First-principles data

La₈N₄S₃Se₃ (Pm) / revPBE / hole mass (harmonic mean over directions) 1.044 m_e
potassium tin sulfide K₄SnS₄ (P-43m), ε_biax = +1.5% in the (001) plane / DFT (PBE) (remark: doubtful) / hole mass (harmonic mean over directions) 6.223 m_e